Simulation summary

DFT (r2SCAN) predicts that MgCdF4 (Cmc21) has a volume per atom of 12.2 Å3/atom.

DFT (r2SCAN) predicts that Na2Be2AsP (P-6m2) has a volume per atom of 17.9 Å3/atom.

the Wannier-Mott model (on r2SCAN's masses and permittivity) predicts that Ga₂Se₅ (P1̄, No. 2) has a Wannier-Mott exciton radius of 9.6 angstrom and a Wannier-Mott exciton binding energy of 0.110 eV.

DFT (r2SCAN) predicts that Rh₃Sn₂ (P6̄m2, No. 187) has a volume per atom of 17.9 Å3/atom.

r2SCAN+rVV10 predicts that Li₂Zn₅ (P6/mmm, No. 191) has an ωp (maximum over directions) of 6.69 eV and a plasma frequency spread Δωp (max − min) of 0.07 eV.

DFT (r2SCAN) predicts that D022 VNi₃ has a theoretical bandgap energy of 0.00 eV.

DFT (r2SCAN) predicts that Er₂PdGe₆ (Amm2, No. 38) (remark: 4f moments left out) has a net magnetization of 0.00 μB/atom.

optB86b-vdW predicts that Ge3As4 (I-42m) has a volume per atom of 23.3 Å3/atom.

r2SCAN+rVV10 gives LiBeN (P63/mmc) a net magnetization of 0.00 μB/atom.

r2SCAN+rVV10 predicts that NaGaI4 (Pmn21) has a density ρ of 4.16 g cm⁻³ and an E_coh of 2.51 eV per atom.

r2SCAN+rVV10, from the optical spectrum predicts that YScSCl₂ (P3m1, No. 156) has an ωp,intra of 2.96 eV.

DFT-PBEsol predicts that Ra₂CuAsF₂ (P6₃/mmc, No. 194) has a volume per atom of 23.4 Å3/atom.

r2SCAN+rVV10, at 0 K, by one route predicts that Li₂CuBr₂Cl (Cmc2₁, No. 36) has a spontaneous polarization of 29.1 μC cm⁻².

DFT (r2SCAN) predicts that Ti₂Fe₃Sn (P3̄m1, No. 164) (treated as non-magnetic) has a density ρ of 8.01 g cm⁻³ and an E_coh of 4.56 eV per atom.

r2SCAN+rVV10 gives RePt₆Cu₂ (P3̄m1, No. 164) a net magnetization of 0.00 μB/atom.

DFT (r2SCAN) predicts that ScNbGaC (P3̄m1, No. 164) has a net magnetization of 0.00 μB/atom.

DFT (r2SCAN) predicts that ScMnB₂ (Pnma, No. 62) has a volume per atom of 10.7 Å3/atom.

DFT (r2SCAN) gives O3-NaTiS₂ an enthalpy of formation of -1.60 eV per atom.

PBEsol with the coupling to phonons gives ThZrP₂ (R3̄m, No. 166) an electronic specific heat coefficient γ of 6.11 mJ/(mol K²).

DFT (r2SCAN) predicts that LuTe (P6₃/mmc, No. 194) has a bulk resistivity at room temperature of 52.2 uOhm cm.

HSE06, on the structure from r2SCAN, of the electrons alone, at long wavelengths predicts that K2TiOF4 (P4/mmm) has a HSE06 refractive index of 1.540 and a birefringence at the HSE06 level of 0.327.

DFT-PBEsol gives Rh₂S (Fm3̄m, No. 225) a volume per atom of 14.0 Å3/atom.

hybrid DFT (HSE06) predicts that NaCuSe (P6₃/mmc, No. 194) has a theoretical lowest direct bandgap of 1.22 eV.

r2SCAN+rVV10 gives YAl₂SbSe₆ (Pm, No. 6) an enthalpy of formation of -1.08 eV per atom.